Q: What does HSE06 ΔSCF on r²SCAN+rVV10 geometries give for an I atom (in I3Ti; bonded to Ti) of reacted TiI4 (split into I3Ti (on Hf and O) and I (on Hf)) on pristine monoclinic HfO2(-111) (θ = 0.76 nm⁻²) (remark: its lab check passed, but had no case like this; other products may be lower)?
A: The core-level I 3d5/2 binding energy (from the vacuum level of the adsorbate-free surface, calibrated to one measured line) is 624.20 eV.

Task: estimate the DFT (r2SCAN) result for interstitial H (charge -1; with two electrons trapped on metals) in a-InZnO (In:Zn = 1:2) (remark: not checked against measurements; a learned potential made the glass; without the cell's charged background, about 0.2 eV higher per unit of positive charge; with the core hole its sign may differ; most sites may ionize in a larger cell; most sites include a lasting rearrangement of the glass; most sites are probably less stable than at charge +1).
Answer: initial-state O 1s binding-energy shift (averaged over the O other than a hydroxyl's within 4 Å of the defect, relative to the same atoms without it, mean over 29 sites) -0.04 eV, initial-state O 1s binding-energy shift (averaged over the O other than a hydroxyl's within 4 Å of the defect, relative to the same atoms without it, lowest of 29 sites) -0.27 eV and initial-state O 1s binding-energy shift (averaged over the O other than a hydroxyl's within 4 Å of the defect, relative to the same atoms without it, highest of 29 sites) 0.13 eV

Task: estimate the hybrid DFT (HSE06) result for Mn on Ga's site next to interstitial N in wurtzite GaN in P63mc (charge -1, spin 2, about Cs symmetry, nucleus: Ga with 4 N at 1.85 to 1.94 Å, 3.36 Å from the atom with the most spin, mean of 2 alike).
Answer: quadrupole coupling eQVzz/h of ⁶⁹Ga -15.9 MHz, field-gradient asymmetry η 0.42, net spin on the atom (in its Voronoi cell) 0.002 electrons, net s spin on the atom (in its PAW sphere) 0.003 electrons, net p spin on the atom (in its PAW sphere) 0.003 electrons and net d spin on the atom (in its PAW sphere) -0.002 electrons

Task: estimate the transition-state theory on ωB97M-V//r²SCAN+rVV10 result for the reaction ZnEt* → Zn* + Et* (further dissociation; following ZnEt2 → ZnEt* + Et*; the grafted Zn is bonded to one O of the surface) on bare monoclinic ZrO2(-111) (1.33 nm² cell) (remark: not checked against measurements; the saddle may be that of another motion).
Answer: log10 of the rate constant of crossing the barrier in s⁻¹ (100 °C) -17.2, log10 of the rate constant of crossing the barrier in s⁻¹ (200 °C) -11.0, log10 of the rate constant of crossing the barrier in s⁻¹ (300 °C) -7.0 and log10 of the rate constant of crossing the barrier in s⁻¹ (400 °C) -4.2